Computed values

Compound & Case & Theory & Remark & Result \\
\hline
amorphous In-Ga-Zn-O (In:Ga:Zn = 1:3:2) & O vacancy holding two H (charge +2) & r2SCAN meta-GGA & not checked against measurements; a learned potential made the glass; with the core hole its sign may differ; some sites include a lasting rearrangement of the glass & scatter (1σ) of the initial-state O 1s binding-energy shift (among 8 sites, each averaged over the O other than a hydroxyl's within 4 Å of the defect, relative to the same atoms without it) 0.10 eV \\
amorphous In-Ga-Zn-O (In:Ga:Zn = 2:2:1) & interstitial H (charge +1) & r2SCAN meta-GGA & not checked against measurements; a learned potential made the glass; with the core hole its sign may differ; some sites include a lasting rearrangement of the glass & scatter (1σ) of the initial-state O 1s binding-energy shift (among 33 sites, each averaged over the O other than a hydroxyl's within 4 Å of the defect, relative to the same atoms without it) 0.07 eV \\
amorphous In-Ga-Zn oxide (In:Ga:Zn = 4:1:1) & interstitial H (charge -1) & r2SCAN meta-GGA & not checked against measurements; a learned potential made the glass; with the core hole its sign may differ; some sites aren't minima in HSE06; some sites include a lasting rearrangement of the glass; most sites probably have a lower form & scatter (1σ) of the initial-state O 1s binding-energy shift (among 28 sites, each averaged over the O within 4 Å of the defect, relative to the same atoms without it) 0.12 eV \\
amorphous In-Ga-Zn-O (In:Ga:Zn = 3:1:2) & interstitial H (charge -1; with two electrons trapped on metals) & r2SCAN meta-GGA & not checked against measurements; a learned potential made the glass; with the core hole its sign may differ; most sites may ionize in a larger cell; some sites aren't minima in HSE06; some sites include a lasting rearrangement of the glass; most sites are probably less stable than at charge +1 & scatter (1σ) of the initial-state O 1s binding-energy shift (among 28 sites, each averaged over the O other than a hydroxyl's within 4 Å of the defect, relative to the same atoms without it) 0.14 eV \\
non-crystalline In$_{2}$O$_{3}$ & interstitial H (charge +1) & r2SCAN meta-GGA & not checked against measurements; a learned potential made the glass; with the core hole its sign may differ; some sites aren't minima in HSE06; some sites include a lasting rearrangement of the glass & scatter (1σ) of the initial-state O 1s binding-energy shift (among 29 sites, each averaged over the O other than a hydroxyl's within 4 Å of the defect, relative to the same atoms without it) 0.06 eV \\
amorphous In-Zn oxide (In:Zn = 5:1) & O vacancy holding one H (charge -1; with two electrons trapped on metals) & r2SCAN meta-GGA & not checked against measurements; a learned potential made the glass; with the core hole its sign may differ; most sites may ionize in a larger cell; some sites aren't minima in HSE06; most sites are probably less stable than at charge +1 & scatter (1σ) of the initial-state O 1s binding-energy shift (among 13 sites, each averaged over the O within 4 Å of the defect, relative to the same atoms without it) 0.06 eV \\